First-principles data

BaCa6 [R-3] / PBEsol / cell volume per atom: 42.3 Å³/atom
COTe [R3m], at 1 GPa / HSE06+D3 / cell volume per atom: 25.8 Å³/atom
TiLi [P4/nmm] / OFR2 / cell volume per atom: 18.3 Å³/atom
ordered Mg0.25Zn0.75S0.75Te0.25 [R3m] / PBEsol / cell volume per atom: 22.1 Å³/atom
STaTe3Zr [P3m1], -3% biaxial strain parallel to (0001) / rVV10 / cell volume per atom: 26.4 Å³/atom
AuHfNi4 [F-43m] / r2SCAN+rVV10 / cell volume per atom: 12.7 Å³/atom
HfZr3O8 [I-42m], +0.75% biaxial strain in the (100) plane / PBEsol / cell volume per atom: 11.2 Å³/atom
AlIn2N3 [P3m1], +1% uniaxial strain parallel to [0001] / LDA / cell volume per atom: 13.6 Å³/atom